Calculated properties

Task: estimate the DFT (PBEsol) result for MgIr3 (Imm2).
Answer: formation enthalpy -0.22 eV per atom

Task: estimate the DFT (PBEsol) result for Rb3GaH6 (rubidium gallium hydride) (No. 225).
Answer: formation enthalpy -0.12 eV per atom

Q: What does HSE06 hybrid DFT give for the Sc-Ir-Al compound ScIr2Al3 (No. 191) (remark: doubtful: it includes the strain energy of another functional's geometry)?
A: The formation enthalpy is -0.92 eV per atom.

Q: What does HSE06 hybrid DFT give for HfTiOS (No. 164) (remark: doubtful: it includes the strain energy of another functional's geometry)?
A: The formation enthalpy is -1.76 eV per atom.

Q: What does r2SCAN+D4 give for BiSb3In4O12 (No. 6) (remark: doubtful: it includes the strain energy of another functional's geometry)?
A: The formation enthalpy is -1.56 eV per atom.

Q: What does PET-OMat-S (machine-learned potential) give for Ga2Al2NSb3 (No. 160)?
A: The formation enthalpy is 0.05 eV per atom.

Task: estimate the optB88-vdW result for BeZn3SeS3 (No. 25).
Answer: formation enthalpy -0.95 eV per atom

Task: estimate the r2SCAN meta-GGA result for LiZnNO4 (No. 82).
Answer: formation enthalpy -0.96 eV per atom

Task: estimate the DFT (PBEsol) result for Ag3PO4 (No. 164) (remark: doubtful: it includes the strain energy of another functional's geometry).
Answer: formation enthalpy -1.09 eV per atom
In experiments on Ag3PO4 (P-43n), the formation enthalpy is -1005 kJ/mol (298 K).

Q: What does DFT (PBEsol) give for ordered InI0.5Br0.25Cl0.25 (No. 8)?
A: The formation enthalpy is -0.59 eV per atom.

Task: estimate the SevenNet-l3i5 (machine-learned potential) result for Lu4O4HF3 (Pm).
Answer: formation enthalpy -3.51 eV per atom

Q: What does SCAN give for ordered SrZn1.5Hg0.5Al2 (No. 38) (remark: doubtful: it includes the strain energy of another functional's geometry)?
A: The formation enthalpy is -0.39 eV per atom.

Task: estimate the rSCAN result for Ga3AlAs2Sb2 (Pmm2) (remark: doubtful: it includes the strain energy of another functional's geometry).
Answer: formation enthalpy -0.35 eV per atom

Task: estimate the DFT-LDA result for SrLaCu2P2 (strontium lanthanum copper phosphide) (No. 164).
Answer: formation enthalpy -0.98 eV per atom

Task: estimate the DFT-LDA result for K3NbO4 (potassium niobium oxide) (No. 139) (remark: doubtful: it includes the strain energy of another functional's geometry).
Answer: formation enthalpy -2.07 eV per atom

Task: estimate the r2SCAN+D3(BJ) result for ScTiAl6 (P-6m2).
Answer: formation enthalpy -0.40 eV per atom

Task: estimate the HSE06 hybrid DFT result for ordered BeSn0.5Ge0.5PAs (No. 5).
Answer: formation enthalpy -0.27 eV per atom

Q: What does OFR2 give for SnGe5Se5Te (P3m1) (remark: doubtful: it includes the strain energy of another functional's geometry)?
A: The formation enthalpy is -0.19 eV per atom.

Q: What does r2SCAN meta-GGA give for VWMoSi6 (vanadium tungsten molybdenum silicide) (No. 42)?
A: The formation enthalpy is -0.39 eV per atom.

Q: What does HSE06 hybrid DFT give for ScZr2Si (scandium zirconium silicide) (No. 119)?
A: The formation enthalpy is -0.33 eV per atom.

Q: What does rVV10 give for ordered ZrNbSn0.25Ge0.75 (No. 38) (remark: doubtful: it includes the strain energy of another functional's geometry)?
A: The formation enthalpy is -0.50 eV per atom.

Task: estimate the SCAN result for FeCuAl (P4/nmm) (remark: doubtful: it includes the strain energy of another functional's geometry).
Answer: formation enthalpy -0.29 eV per atom

Task: estimate the r2SCAN+SOC result for the Ba-Cu-Au compound Ba2CuAu (No. 160).
Answer: formation enthalpy -0.41 eV per atom

Q: What does r2SCAN meta-GGA give for TaCoCuAl (F-43m)?
A: The formation enthalpy is -0.26 eV per atom.